First-principles data

Compound; Symmetry; System; Theory; Remark; Result
BaBePH; P3m1; (11-20) surface, 9.9 Å film; vdW-DF3-opt1; -; ionization energy 3.80 eV
FeThH6; R-3m, rhombohedral; Lu on the Th site, 1 in 4; RS-DDH; -; "calculated widest gap near the Fermi level 1.196 eV; calculated gap between filled and empty levels 0.000 eV; net spin moment of the cell 1 μB; largest spin moment on one atom 0.463 μB"
RuSrGe3(100) surface; I4mm, tetragonal; 13.3 Å film; vdW-DF-cx; -; work function 3.55 eV
SnPb5Se5S; Pm, monoclinic; -; LDA; doubtful: it includes the strain energy of another functional's geometry; energy of mixing from Pb5SnS6 and Pb5SnSe6 in the P2/m structure 7.165 meV/atom
Ca2Cu4SiGe; P-3m1; (10-10) surface, 10.6 Å film; PBEsol+D3; doubtful: it includes the strain energy of another functional's geometry; surface energy 1.70 J/m2
YMn2PN; Cmcm; (100) surface, 3.6 Å film; LDA; -; work function 3.53 eV
In2Hf; P4/mmm, tetragonal; Hg on the In site, 1 in 16; GGA-PBEsol; -; substitution energy 0.16 eV
AlZr3N; Cmcm, orthorhombic; -; SG4; -; density of states within about 0.4 eV of the Fermi level 0.605 states/eV per atom
Mn4CoNi3; Fmm2; -; GGA-PBEsol; "not the ground state; doubtful"; "density of states within about 0.4 eV of the Fermi level 1.421 states/eV per atom; energy of mixing from MnCo and MnNi in the Pmma structure 7.903 meV/atom"
Au4In2Sb; R-3m; (0001) surface, 13.2 Å film; PET-MAD-S 1.6 (machine-learned potential); -; surface energy 0.99 J/m2
Zn2Ti3N; P4132, cubic; -; GGA-PBEsol; -; "Poisson's ratio (Hill average) 0.244; longitudinal speed of sound in a polycrystal 6.974 km/s; transverse speed of sound in a polycrystal 4.057 km/s; elastic Debye temperature 571.8 K"
ZnNiY2; Fm-3m, cubic; Co on the Ni site, 1 in 8; r²SCAN; -; density of states within about 0.4 eV of the Fermi level 0.646 states/eV per atom